Simulation summary

[r2SCAN meta-GGA] CrSi/GaSb(100): interfacial energy = 1.30 J m-2
[r2SCAN meta-GGA] Mg₂Er/GaN(000-1): interfacial energy = -0.63 J m-2
[r2SCAN meta-GGA] Ga/AlGaN₂(0001): interfacial energy = 0.98 J m-2
[r2SCAN meta-GGA] NiGe/AlGaN₂(0001): interfacial energy = 1.59 J m-2